## unsupported 8-cation-layer (101) slab cleaved from ferroelectric o-HfO₂ (Pca21), polar axis c, with 1 × (O²⁻ added on the positive face and O²⁻ taken off on the negative face) per 36 Å² cell
r2SCAN+rVV10 results
remark: not checked against measurements
average Bader charge on the cations of cation plane 7, counting from the surface with positive polarization charge: 2.64 e
average Bader charge on the cations of cation plane 8, counting from the surface with positive polarization charge: 2.57 e

## unsupported 12-cation-layer (101) slab cleaved from ferroelectric o-ZrO₂ (Pca21), polar axis [001], no adsorbates, faces labeled by the initial (as-cut) polarization direction
r2SCAN+rVV10 results
remark: not checked against measurements; the film left that phase as it relaxed, and what it became depends on the search
average Bader charge on the cations of cation plane 7, counting from the surface with positive polarization charge: 2.69 e
average Bader charge on the cations of cation plane 8, counting from the surface with positive polarization charge: 2.69 e
average Bader charge on the cations of cation plane 9, counting from the surface with positive polarization charge: 2.68 e
average Bader charge on the cations of cation plane 10, counting from the surface with positive polarization charge: 2.68 e
average Bader charge on the cations of cation plane 11, counting from the surface with positive polarization charge: 2.65 e
average Bader charge on the cations of cation plane 12, counting from the surface with positive polarization charge: 2.60 e

## unsupported 8-cation-layer (001) slab cleaved from ferroelectric o-Hf₀.₅Zr₀.₅O₂ (Pca21), polar c axis, alternating Hf and Zr planes, 2 O per 26 Å² cell on each surface replaced by 2 F apiece, surfaces labeled by the as-cut polarization
r2SCAN+rVV10 results
remark: not checked against measurements; the film left that phase as it relaxed, and what it became depends on the search
average Bader charge on the cations of cation plane 7, counting from the surface with positive polarization charge: 2.66 e
average Bader charge on the cations of cation plane 8, counting from the surface with positive polarization charge: 2.77 e